DFT results

Task: estimate the r²SCAN result for ZnRu₄Hf₃ (P4/mmm).
Answer: per-atom electron population of the occupied Hf(5d) states 2.9, occupied Hf 5d band center relative to the Fermi level -2.58 eV, per-atom electron population of the occupied Ru(4d) states 7.5, occupied Ru 4d band center relative to the Fermi level -2.17 eV, per-atom electron population of the occupied Zn(3d) states 9.9 and occupied Zn 3d band center relative to the Fermi level -6.80 eV

Task: estimate the r²SCAN result for SnRuMg (I4mm).
Answer: ratio of bulk modulus to shear modulus 1.46, speed of sound (longitudinal) 5.30 km s⁻¹, transverse elastic wave velocity vt 3.17 km s⁻¹, mean acoustic wave velocity 3.51 km s⁻¹, TD 405 K and κL,min 0.98 W/(m·K)

Task: estimate the r²SCAN result for Al₅Ag₅Y₂ (Pmmm).
Answer: formation energy per atom -0.35 eV atom⁻¹

Q: What does r²SCAN give for HfScN₂ (R-3m)?
A: The elastic constant C11 is 494 GPa, the elastic constant C12 is 116 GPa, the elastic constant C13 is 126 GPa, the elastic constant C33 is 472 GPa, the elastic constant C44 is 189 GPa and the elastic constant C14 is 10.8 GPa.

Task: estimate the r²SCAN shifted to the HSE06 gap result for YGeF₇ (P2₁/c).
Answer: photon energy at which the direct absorption coefficient reaches 1 μm⁻¹ 8.81 eV, calculated excess of the optical onset over the energy gap 0.10 eV, photon energy at which the direct absorption coefficient reaches 10 μm⁻¹ 9.45 eV, direct contribution to the absorption coefficient at 589 nm 0.00 per μm and limiting efficiency of a 0.5-micrometre-thick solar cell based on the direct absorption spectrum 0.0 %

Task: estimate the r²SCAN result for C₂H₃AgN₄ (C2/c).
Answer: bandgap (r2SCAN, SOC not included) 3.57 eV

Q: What does r²SCAN give for ScLa₄ (R-3m)?
A: The formation energy per atom is 0.04 eV atom⁻¹.

Q: What does r²SCAN give for AuPd₃Ba₄ (Pmm2)?
A: The mean atomic volume is 31.5 Å³ per atom.

Q: What does r²SCAN give for CuNi₃Y₂As₄ (P-4m2)?
A: The electronic DOS at the Fermi energy is 0.34 per eV per atom.

Q: What does r²SCAN give for K2MoAs2O9 (P21/c)?
A: The incompressibility is 37 GPa.

Q: What does r²SCAN give for Ag₄MgSc₅ (P4/mmm)?
A: The interband ε2 at 0.5 eV is 53, the interband ε2 at 0.75 eV is 22, the interband ε2 at 1 eV is 13, the interband ε2 at 1.25 eV is 12, the interband ε2 at 1.5 eV is 11 and the interband ε2 at 2 eV is 8.3.

Q: What does r²SCAN give for Ru₂Mn (C2/m)?
A: The shear modulus is 125 GPa, the Young's modulus of elasticity is 313 GPa, the transverse contraction ratio is 0.25, the crystal density is 10.6 g/cm³, the bulk modulus (K) is 208 GPa and the universal elastic anisotropy (AU) is 0.11.

Task: estimate the HSE06 result for NiKFr₂F₆ (I4/mmm).
Answer: maximum absolute local magnetic moment on Ni (atomic-sphere integration) 0.85 μB

Task: estimate the r²SCAN+rVV10 result for PbSrCs₂Br₆ (P4/mmm).
Answer: E_hull 43 meV atom⁻¹, E_coh 3.40 eV atom⁻¹, crystal density 4.20 g/cm³ and formation energy per atom including spin-orbit coupling -1.824 eV atom⁻¹

Task: estimate the r²SCAN result for Ag2HgGeSeS3 (Cm).
Answer: per-atom electron population of the occupied Ge(4p) states 2.2, per-atom electron population of the occupied Se(4p) states 4.7, VBM-referenced center of mass of the occupied Se 4p partial DOS -2.74 eV, per-atom electron population of the occupied S(3p) states 4.8 and VBM-referenced center of mass of the occupied S 3p partial DOS -3.19 eV

Task: estimate the r²SCAN result for DyRh2Ge2 (I4/mmm).
Answer: hyperbolic spectral bandwidth Δ(ħω) 0.00 eV and ⟨ε2^inter⟩ (800–2500 nm) 31